Simulation summary

Crystal & Case & Method & Remark & Result \\
\hline
amorphous InGaZnO$_4$ (a-InGaZnO$_4$) & O atom (bonded to 2 In and 1 Zn; 2.59 Å from the defect) at interstitial H (charge -1; as H on metal; nearest metals Zn at 1.6 Å, In at 2.0 Å, Zn at 2.5 Å, Zn at 2.5 Å and Ga at 3.0 Å) & HSE06 on r²SCAN geometries & such values missed their lab check; a learned potential made the glass; usually not the lowest form at this charge & ¹⁷O quadrupolar coupling constant C_Q 4.91 MHz \\
slab model of the tetragonal HfO$_2$ (001) surface (P42/nmc, free-standing, 6 cation layers) & indexed on a 3.6 × 3.6 × 5.2 Å cell, with 2 × (O replaced by 2 F) on each face per 25 Å² cell & r²SCAN+rVV10 & not checked against measurements; it may have no barrier to the lower form; only metastable & in-plane polar displacement of cations relative to anions at the film centre (magnitude) 0.022 Å; out-of-plane polar displacement of cations relative to anions at the film centre (magnitude) 0.000 Å \\